Simulation summary

At the r2SCAN level, an O atom (bonded to 2 In, 1 Ga and 1 Zn; 2.63 Å from the defect) at an O vacancy holding two H (charge +2; as one H on metal and a hydroxyl; the missing O was bonded to 2 In, 1 Ga and 1 Zn; nearest metals Ga at 1.7 Å, Zn at 2.2 Å, In at 2.3 Å, In at 2.3 Å and In at 3.7 Å) in amorphous InGaZnO4 (cooled at 270 K/ps) (remark: not checked against measurements; a learned potential made the glass; without the cell's charged background, about 0.2 eV higher per unit of positive charge; with the core hole its sign may differ) shows an initial-state O 1s binding-energy shift (relative to its element's mean in the defect-free film) of 0.07 eV and an initial-state O 1s binding-energy shift (relative to the same atom without the defect) of 0.15 eV.